DFT results

diamond cubic Si (space group Fd-3m, #227), Te_Si–C_i complex, μ_tot(q = +1) = 1 μB, μ_tot(q = 0) = 0 μB
functional: DFT (r2SCAN)
remark: such values missed their lab check
emission FWHM at 0 K for electron capture in charge state +1: 0.10 eV
luminescence band width at 0 K for capture of a hole by the defect with charge 0: 0.11 eV